First-principles data

| compound | space group | case | method | remark | result |
|---|---|---|---|---|---|
| pentatitanium trisilicide (Ti5Si3) | P63/mcm, no. 193 | point defect Cd_Ti, most favorable crystallographically distinct site | PBEsol on r2SCAN geometries | not checked against measurements | solution energy of Cd relative to bulk Cd and bulk Ti 1.85 eV |
| YAl3N4 | Cm, no. 8 | point defect Mn_Al, ordered alloy, substitution at a 2a site surrounded by 4 nitrogen atoms on average 1.95 Å away, grown to best favour this substitution, with manganese and aluminum chemical potentials of -0.43 and -2.23 eV referenced to the pure elements | r2SCAN with HSE06 band edges | the host itself is unstable; the chemical potentials are unsure; not checked against measurements | defect formation energy of the +3 charge state for EF at the valence band edge -2.46 eV; defect formation energy of the +2 charge state for EF at the valence band edge -1.56 eV; defect formation energy of the +1 charge state for EF at the valence band edge -0.80 eV; defect formation energy of the 0 charge state for EF at the valence band edge 0.52 eV; defect formation energy of the -1 charge state for EF at the valence band edge 2.60 eV; defect formation energy of the -2 charge state for EF at the valence band edge 7.08 eV |
| otherwise H-terminated Si(001)-2×1 | - | band of the symmetric Ge-H stretch of GeH3 bonded to Ge (one mode per cell) at the reacting site after the step Ge2H6(g) → Ge2H5* + H* (at the two atoms of one dimer (bare Si and bare Ge)), 2.4 nm² supercell | GGA-PBEsol | not checked against measurements; the product may have lower forms | infrared intensity per cell for polarization perpendicular to the surface 3.7 km/mol |
| iridium (Ir) | Fm-3m, no. 225 | Be diffusion via vacancies, substitutional on the Ir site, paired with V_Ir | RPBE on r2SCAN geometries | the same calculation in r2SCAN missed its lab check on differences between solutes | Q with thermal equilibrium vacancies 3.19 eV; diffusion activation energy at constant vacancy concentration 1.71 eV |
| hydroxylated m-ZrO2(001) surface with 7.5 nm⁻² of bridging OH | - | reaction O-H* + O-Ta(NMe2)4* → (O)2Ta(NMe2)3* + HNMe2 (later ligand exchange; following O-H* + Ta(NMe2)5 → O-Ta(NMe2)4* + HNMe2; the grafted Ta is bonded to two O of the surface), 1.07 nm² surface cell | HSE06-D3(BJ)//r2SCAN+rVV10 | not checked against measurements; other bonds change too | reaction energy ΔE with the products at infinite separation 0.12 eV; gaseous product desorption energy 0.57 eV |
| amorphous HfO2 with 6.7 OH per nm² | - | Cl atom (in CH3Cl2Si; bonded to Si; one of 2 alike) of reacted SiMeCl3 (split into CH3Cl2Si (on O) and Cl (on Hf)), coverage 0.84 per nm² | HSE06 ΔSCF on r2SCAN+rVV10 geometries | not checked against measurements; one small patch, and a learned potential made the glass; other products may be lower | core-level Cl 2p3/2 binding-energy shift (relative to Cl bonded to Si in gaseous SiMeCl3) -1.39 eV |
| α-cristobalite SiO2(101) with 4.9 single silanols per nm² | - | band of the O-H stretch of OH bonded to Si (one mode per cell) at the reacting site after the step O-SiMe3* + SiCl4 → O-SiCl3* + SiMe3Cl (earlier: SiMe3(NMe2) binds at O-H and loses NMe2 as HNMe2), 1.6 nm² cell | GGA-PBEsol | not checked against measurements; the product may have lower forms; rough, from few k-points | in-plane infrared intensity Ix + Iy per cell 7.6 km/mol |
| CN(ads) on RuAl(110), mixed Al–Ru termination | - | 1.01 nm² surface supercell | RPBE//rev-vdW-DF2 | not checked against measurements; lies above a mixture of thinner and denser layers in rev-vdW-DF2 | average formation energy ΔE_form per adsorbed species at 8.9 adsorbates/nm², with gaseous CH4, NH3 and H2 as references 2.88 eV |
| gas-phase protolysis NbH3Cp2 + HCOOH → NbH3(HCOO)Cp + CpH | - | - | PBE0-D3(BJ)//ωB97X-D3(BJ) | the same calculation in ωB97M-V missed its lab check on transition metals' reaction enthalpies | 298 K reaction enthalpy 102.7 kJ/mol |
| amorphous AlF3 (a-AlF3) | - | ligand transfer F* + AlH(CH3)2 → H* + AlF(CH3)2, which hands H to a top Al atom (originally bonded to 5 F), surface unit cell of 1.39 nm² | r2SCAN+rVV10 | one site of one small amorphous model | r(H-Al) at the TS, bond formed 1.61 Å; r(Al-F) at the TS, bond formed 1.76 Å; r(Al-H) at the TS, bond broken 2.46 Å; r(F-Al) at the TS, bond broken 1.93 Å; lower bound on the magnitude of the transition-state imaginary frequency 128 1/cm |
| a single Pb adatom on Os(0001) | - | - | r2SCAN+rVV10 | - | shortest distance to an Os atom at the most stable adsorption site 2.87 Å; adsorption height at the most stable site, measured from the clean surface's topmost atom 2.37 Å; QTAIM (Bader) charge at the minimum-energy site 0.48 e; Hirshfeld spin moment (absolute value) of the adsorbed atom at its global-minimum adsorption site 0.00 Bohr magnetons; energy of the hcp hollow relative to the fcc hollow -0.057 eV |
| cubic yttrium sesquioxide | Ia-3, no. 206 | point defect Cu_Y, charge 0, spin 1, on the Y site with 6 O at a mean 2.28 Å, about S6 symmetry, nucleus: Y with 6 O at 2.24 to 2.33 Å, 3.97 Å from the atom with the most spin, mean of 6 alike | PBEsol on HSE06 geometries | hardly checked against measurements for such a metal; the isotropic part lacks core polarization | ⁸⁹Y Fermi contact coupling a_iso -1.67 MHz; axial component b of the ⁸⁹Y hyperfine tensor (where A∥ = a + 2b) -0.49 MHz |
| polar o-HfO2 with 6.25% of the cations replaced by Lu and 1.56% of the O sites left vacant as compensation | - | (001) film, -2% biaxial strain, Hf30Lu2O63 SQS cell, single domain, axis 1 = long axis, axis 3 ∥ P (fluorite reference) | r²SCAN | not checked against measurements | C11 446 GPa; C22 413 GPa; C33 433 GPa; C23 152 GPa; C13 140 GPa; C12 196 GPa |
| H-covered Si(001)-2×1 | - | reaction CH3(g) + H* → CH4(g) (abstraction by a radical) at a surface Ge atom next to Si, 2.36 nm² cell | transition-state theory on r2SCAN+rVV10 | this method missed its lab check on barriers | decadic logarithm of the rate of passage over the barrier (s⁻¹ per empty site) starting from gas at 1 Torr and 400 °C 4.5; decadic logarithm of the rate of passage over the barrier (s⁻¹ per empty site) starting from gas at 1 Torr and 600 °C 4.5; decadic logarithm of the rate of passage over the barrier (s⁻¹ per empty site) starting from gas at 1 Torr and 800 °C 4.6; decadic logarithm of the rate of passage over the barrier (s⁻¹ per empty site) starting from gas at 1 Torr and 1000 °C 4.7 |
| Nb-for-Ir substitution in amorphous Ir45Ta55 | - | average over sites | RPBE on r2SCAN geometries | not checked against measurements; a learned potential made the glass; some hops end in hardly any well; only 1 site gave a value; sites were chosen for an easy hop of the host's atom | migration barrier into a neighboring Ir vacancy 0.18 eV |
| HF2⁻ attack on a TaO(OH)2-OTaO(OH)2 cluster representing Ta2O5 with Ta–O bond rupture in aqueous medium | - | 6 extra explicit H2O, [etchant] = 1 M, incoming ligand coordinates to the metal first | LC-ωPBE-D3(BJ)/SMD//B3LYP-D4 | this method missed its lab check; no saddle was found, so a constrained structure stands in for it; includes the metal's uptake of water; the metal may hold too few waters; forms with a further bridge, which can be much lower, were left out | G_rel of the 4th TS (Ta–O bond-breaking step, 25 °C, separated reactants as reference) -107.3 kJ/mol |
| 2H-MoSe2 (P63/mmc) with Fe on 4.17% of the Mo sites (6.7×10²⁰ cm⁻³) | - | bulk layered crystal, periodic array of neutral dopants, at the undoped r2SCAN+rVV10 lattice, site symmetry mm2, no spin-orbit coupling | r2SCAN on r2SCAN+rVV10 geometries | not checked against measurements; another form is close in energy, and other methods may prefer it | calculated band centre of the majority-spin Fe d impurity band in the band gap above the VBM 0.71 eV; calculated onset of the majority-spin Fe d-derived gap states above the VBM 0.57 eV; calculated upper band edge of the in-gap Fe d level (majority spin) above the VB edge 0.85 eV; electron filling of the spin-majority Fe d-derived gap level 0.0 %; Fe character of the majority spin in-gap Fe d level 37 % |
| amorphous In-Ga oxide (In:Ga = 1:2) | - | Ga atom (bonded to 4 O; 3.72 Å from the defect) at an O vacancy (charge +2; the missing O was bonded to 1 In and 2 Ga; nearest metals Ga at 2.0 Å, Ga at 2.3 Å, In at 2.5 Å, Ga at 2.9 Å and Ga at 3.1 Å) | LAK on r2SCAN geometries | such values missed their lab check; a learned potential made the glass | gallium-71 quadrupolar coupling C_Q -29.1 MHz |
| amorphous gallium-zinc oxide (2:1 Ga:Zn) | - | Ga atom (bonded to 4 O; to 5 O without the defect; 2.44 Å from the defect) at interstitial H (charge +1; as a hydroxyl; nearest metals Ga at 2.4 Å, Ga at 2.6 Å, Zn at 2.6 Å, Ga at 2.6 Å and Zn at 3.2 Å) | HSE06 on r2SCAN geometries | such values missed their lab check; a learned potential made the glass | gallium-71 quadrupolar coupling C_Q -8.8 MHz |
| wurtzite GaN | P63mc | Fe on Ga's site next to In on Ga's site, net spin 4 μB at charge +1 and 5 μB at charge 0 | HSE | - | (+/0) donor level above the valence band 0.04 eV; (+/0) donor level below the conduction band 3.17 eV |
| amorphous gallium-zinc oxide (1:2 Ga:Zn) | - | Zn atom (bonded to 4 O; 2.54 Å from the defect) at interstitial H (charge -1; as a hydroxyl; nearest metals Zn at 2.4 Å, Zn at 2.5 Å, Ga at 2.6 Å, Zn at 2.7 Å and Ga at 3.2 Å) | HSE06 on r2SCAN geometries | such values missed their lab check; a learned potential made the glass; the structure isn't a minimum in HSE06; metals trap two of the electrons, and in HSE06 such forms are almost never as stable as charge +1; includes a lasting rearrangement of the glass | electric quadrupole interaction constant C_Q(⁶⁷Zn) -35.7 MHz |
| amorphous indium-zinc oxide (5:1 In:Zn) | - | O atom (bonded to 2 In and 2 Zn; 2.48 Å from the defect) at interstitial H (charge -1; as H on metal; nearest metals In at 1.8 Å, Zn at 1.9 Å, In at 2.8 Å, Zn at 2.9 Å and In at 2.9 Å) | HSE06 on r2SCAN geometries | such values missed their lab check; a learned potential made the glass; usually not the lowest form at this charge | ¹⁷O quadrupolar coupling constant C_Q 2.67 MHz |
| rutile titanium(IV) oxide | P42/mnm, no. 136 | point defect Tc_Ti, M_tot = 2 μ_B at q = -1, M_tot = 3 μ_B at q = -2 | DD-r2SCAN | depends on the cell's size | (-/2-) double acceptor level above the valence band 3.09 eV; (-/2-) double acceptor level below the conduction band 0.39 eV |
| polar orthorhombic (Pca21) HfO2 with Si on 6.25% of the cation sites and Sn on 6.25% of the cation sites | - | 0 GPa, Hf28Si2Sn2O64 quasirandom supercell, single configuration, single domain, 1-axis on the long axis, 3-axis on the polarization vector as defined from cubic fluorite | r2SCAN+rVV10 | not checked against measurements; the polar phase is strongly distorted | piezoelectric constant e33 -2.37 C m⁻²; piezoelectric constant e31 -2.60 C m⁻²; piezoelectric constant e32 -1.45 C m⁻²; piezoelectric constant e15 -0.40 C m⁻²; piezoelectric constant e24 0.68 C m⁻² |